O vacancy near the interface of orthorhombic Hf0.5Zr0.5O2(100) on amorphous SiO2, 4.6 Å into the amorphous SiO2 from interface 2, at a site bonded to 2 Si by r²SCAN (remark: one site in one model; shallow levels aren't counted) -> stable charge state (EF at VBM of orthorhombic Hf0.5Zr0.5O2) 2 e, favoured charge state with the Fermi level at the conduction band edge of orthorhombic Hf0.5Zr0.5O2 0.00 e